Calculated properties

a free-standing (101) film of 6 cation layers cut from tetragonal (P42/nmc) Hf0.5Zr0.5O2, indexed on a 3.6 × 3.6 × 5.2 Å cell, Hf and Zr in alternate planes, bare, doped with 2 Y for Hf and 1 O vacancy per 45 Å² cell, dopants in the outermost cation layer by PBEsol on r²SCAN+rVV10 geometries (remark: the same calculation in r2SCAN+rVV10 missed its lab check; the doped film is only metastable; the doped film is only metastable with the dopants in the middle) => segregation energy from the film's middle (negative if favorable) -0.563 eV per Y
aqueous cleavage of the Si-O bond of Si(CH2Cl)(OH)2-OSiH3 (a cluster model of a low-k film or a silane's monolayer) by water, extra explicit H2O: 3, medium: pure water, mechanism: associative by ωB97M-V/SMD//B3LYP-D4 (remark: this method missed its lab check) => electronic energy of the reactant complex relative to the separated reactants -39.6 kJ/mol, electronic energy of the first transition state relative to the separated reactants (Si-O forms and 2 H transfers) 29.5 kJ/mol, electronic energy of the first intermediate relative to the separated reactants (adduct) 24.3 kJ/mol, electronic energy of the second transition state relative to the separated reactants (H transfer) 24.4 kJ/mol, electronic energy of the second intermediate relative to the separated reactants (adduct) 17.2 kJ/mol, electronic energy of the third transition state relative to the separated reactants (Si-O breaks) 21.1 kJ/mol